{"compound": "OH-terminated amorphous SiO2 (4.1 OH nm⁻²)", "system": "reaction O-H* + RuCpEt(CO)2 → O-RuEt(CO)2* + CpH (RuCpEt(CO)2 = dicarbonyl(cyclopentadienyl)(ethyl)ruthenium), 1.45 nm² cell, gas at 10 Pa", "method": "transition-state theory on optB88-vdW//r2SCAN+rVV10", "remark": "r2SCAN+rVV10 missed its lab check on sticking probabilities; one patch of a glass that a learned potential made; the adsorbed and transition states count from slightly different forms of the surface; the reference surface relaxed to a lower form; the slab has a lower form; with estimated vibrations", "log10 of the site-normalised net rate (s⁻¹) at 150 °C, parallel reactions not considered": -6.9, "log10 of the site-normalised net rate (s⁻¹) at 250 °C, parallel reactions not considered": -5.2, "log10 of the site-normalised net rate (s⁻¹) at 350 °C, parallel reactions not considered": -4.2, "log10 of the site-normalised net rate (s⁻¹) at 450 °C, parallel reactions not considered": -3.4}